A neutral O interstitial in PoS [P1] (24-atom cell) was studied in HSE06, where its calculated widest gap near the Fermi level equals 0.909 eV and its calculated gap between filled and empty levels equals 0.909 eV.

Within evGW0@r2SCAN, Si substituting for As in CsH6AsC2Se2 [C2/c] (1 in 4) (remark: doubtful) is found to have a calculated widest gap near the Fermi level of 3.211 eV.

Within r²SCAN, a neutral copper vacancy (V_Cu) (site 1 of 2) in K2Cu3Se4O12 [P-1, no. 2] (42-atom host supercell) is found to have a calculated widest gap near the Fermi level of 2.287 eV and a calculated gap between filled and empty levels of 0.446 eV.

Within PBEsol, Cs6OTe2 [P-3, no. 147] is found to have a calculated widest gap near the Fermi level of 1.778 eV and a calculated gap between filled and empty levels of 1.778 eV.